Computed values

[LAK on r2SCAN geometries] amorphous In-Zn oxide (In:Zn = 1:1), O atom (bonded to 2 In and 2 Zn; 3.12 Å from the defect) at an O vacancy holding one H (charge +1; as H on metal; the missing O was bonded to 2 In and 1 Zn; nearest metals In at 2.0 Å, Zn at 2.1 Å, In at 2.2 Å, In at 3.1 Å and Zn at 3.7 Å) (remark: such values missed their lab check; a learned potential made the glass): ¹⁷O quadrupole coupling C_Q (eQV_zz/h) = 1.15 MHz
[HSE06 on r2SCAN geometries] low-density a-InGaZnO4 model with ρ = 5.53 g·cm⁻³, O atom (bonded to 1 In, 1 Ga and 1 Zn; 3.36 Å from the defect) at interstitial H (charge -1; as a hydroxyl; nearest metals Zn at 2.6 Å, In at 2.8 Å, Ga at 2.9 Å, Ga at 2.9 Å and In at 3.1 Å) (remark: such values missed their lab check; a learned potential made the glass; it may ionize in a larger cell; metals trap two of the electrons, and in HSE06 such forms are almost never as stable as charge +1): ¹⁷O quadrupole coupling C_Q (eQV_zz/h) = 5.98 MHz
[r²SCAN] In-Ga-Zn oxide (amorphous, 2:1:1 metal atomic ratio), O atom (bonded to 1 In, 1 Ga and 2 Zn; 3.03 Å from the defect) at an O vacancy holding one H (charge -1; as H on metal; the missing O was bonded to 3 In and 1 Zn; nearest metals Zn at 1.8 Å, In at 2.2 Å, In at 2.7 Å, In at 2.8 Å and In at 3.4 Å) (remark: such values missed their lab check; a learned potential made the glass; it may ionize in a larger cell; metals trap two of the electrons, and in HSE06 such forms are almost never as stable as charge +1): ¹⁷O quadrupole coupling C_Q (eQV_zz/h) = 2.53 MHz, quadrupolar asymmetry = 0.43
[LAK on r2SCAN geometries] amorphous indium zinc oxide with an atomic In:Zn ratio of 1:3, O atom (bonded to 4 Zn; 3.21 Å from the defect) at interstitial H (charge +1; as a hydroxyl; nearest metals Zn at 2.1 Å, Zn at 2.4 Å, In at 2.6 Å, In at 2.7 Å and Zn at 2.7 Å) (remark: such values missed their lab check; a learned potential made the glass; includes a lasting rearrangement of the glass): ¹⁷O quadrupole coupling C_Q (eQV_zz/h) = 3.85 MHz
[LAK on r2SCAN geometries] In-Ga-Zn oxide (amorphous, 2:1:3 metal atomic ratio), O atom (bonded to 2 In, 1 Ga and 1 Zn; 3.87 Å from the defect) at interstitial H (charge -1; as a hydroxyl; nearest metals Zn at 2.4 Å, Zn at 2.5 Å, In at 2.6 Å, In at 2.6 Å and In at 2.7 Å) (remark: such values missed their lab check; a learned potential made the glass; metals trap two of the electrons, and in HSE06 such forms are almost never as stable as charge +1; includes a lasting rearrangement of the glass): ¹⁷O quadrupole coupling C_Q (eQV_zz/h) = -1.12 MHz
[LAK on r2SCAN geometries] amorphous indium gallium oxide with an atomic In:Ga ratio of 3:1, O atom (bonded to 4 In at 2.16 to 2.34 Å), quenched, defect-free, sample ID 4 (remark: such values missed their lab check; a learned potential made the glass; the sign means little, as η is near 1): ¹⁷O quadrupole coupling C_Q (eQV_zz/h) = 1.46 MHz
[r²SCAN] In-Ga-Zn oxide (amorphous, 2:2:1 metal atomic ratio), O atom (bonded to 1 In, 2 Ga and 1 Zn; 2.80 Å from the defect) at interstitial H (charge +1; as a hydroxyl; nearest metals Ga at 2.3 Å, Ga at 2.5 Å, Ga at 2.6 Å, In at 2.7 Å and In at 3.5 Å) (remark: such values missed their lab check; a learned potential made the glass; includes a lasting rearrangement of the glass): ¹⁷O quadrupole coupling C_Q (eQV_zz/h) = -3.26 MHz, quadrupolar asymmetry = 0.63
[LAK on r2SCAN geometries] amorphous indium gallium oxide with an atomic In:Ga ratio of 1:1, O atom (bonded to 1 In and 2 Ga at 1.81 to 2.16 Å) (the lower in coupling of 2 such), quenched, defect-free, sample ID 4 (remark: such values missed their lab check; a learned potential made the glass): ¹⁷O quadrupole coupling C_Q (eQV_zz/h) = 3.68 MHz
[LAK on r2SCAN geometries] In-Ga-Zn oxide (amorphous, 5:1:6 metal atomic ratio), O atom (bonded to 2 In and 2 Zn; 3.71 Å from the defect) at interstitial H (charge -1; as a hydroxyl; nearest metals In at 2.2 Å, Zn at 2.4 Å, Zn at 2.5 Å, In at 2.5 Å and In at 2.9 Å) (remark: such values missed their lab check; a learned potential made the glass; metals trap two of the electrons, and in HSE06 such forms are almost never as stable as charge +1; includes a lasting rearrangement of the glass): ¹⁷O quadrupole coupling C_Q (eQV_zz/h) = 2.37 MHz
[LAK on r2SCAN geometries] In-Ga-Zn oxide (amorphous, 1:1:2 metal atomic ratio), O atom (bonded to 1 Ga and 2 Zn; 3.70 Å from the defect) at an O vacancy (charge 0; the missing O was bonded to 1 In, 1 Ga and 2 Zn; nearest metals In at 1.5 Å, Zn at 2.2 Å, Zn at 2.3 Å, Ga at 2.7 Å and Zn at 3.5 Å) (remark: such values missed their lab check; a learned potential made the glass): ¹⁷O quadrupole coupling C_Q (eQV_zz/h) = 4.05 MHz
[LAK on r2SCAN geometries] amorphous In-Ga-Zn oxide (In:Ga:Zn = 10:1:1), O atom (bonded to 3 In and 1 Ga at 1.95 to 2.64 Å), defect-free, quenched sample 3 (remark: such values missed their lab check; a learned potential made the glass): ¹⁷O quadrupole coupling C_Q (eQV_zz/h) = 3.47 MHz
[LAK on r2SCAN geometries] amorphous gallium zinc oxide with an atomic Ga:Zn ratio of 1:1, O atom (bonded to 2 Ga and 1 Zn; 2.89 Å from the defect) at an O vacancy holding two H (charge 0; as two H on metals; the missing O was bonded to 2 Ga and 2 Zn; nearest metals Ga at 1.9 Å, Zn at 2.3 Å, Zn at 2.7 Å, Zn at 3.0 Å and Ga at 3.0 Å) (remark: such values missed their lab check; a learned potential made the glass): ¹⁷O quadrupole coupling C_Q (eQV_zz/h) = 4.70 MHz
[HSE06 on r2SCAN geometries] In2O3 (amorphous), O atom (bonded to 4 In; 3.91 Å from the defect) at interstitial H (charge +1; as a hydroxyl; nearest metals In at 2.6 Å, In at 2.6 Å, In at 2.9 Å, In at 3.0 Å and In at 3.2 Å) (remark: such values missed their lab check; a learned potential made the glass; the sign means little, as η is near 1): ¹⁷O quadrupole coupling C_Q (eQV_zz/h) = -1.67 MHz
[HSE06 on r2SCAN geometries] In-Ga-Zn oxide (amorphous, 4:2:3 metal atomic ratio), O atom (bonded to 3 Ga at 1.86 to 1.94 Å), quenched, defect-free, sample ID 3 (remark: such values missed their lab check; a learned potential made the glass): ¹⁷O quadrupole coupling C_Q (eQV_zz/h) = 4.60 MHz